Calculated properties

* CdIn5S8 (F-43m): r²SCAN+rVV10 atomic volume 23.3 Å^3/atom
* Fe7W6 (R-3m): r²SCAN atomic volume 13.2 Å^3/atom